Simulation summary

Pb2LuSbO6 [P21/c] by r2SCAN => mass density 9.57 g cm⁻³, energy above the lowest-energy combination of other phases 23 meV atom⁻¹, E_coh 5.01 eV atom⁻¹